{"compound": "Ti3AuH3", "space_group": "#223", "system": "Ga dopant on an Au site, 1 in 4", "method": "r²SCAN", "density of states within about 0.4 eV of the Fermi level [states/eV per atom]": 0.509}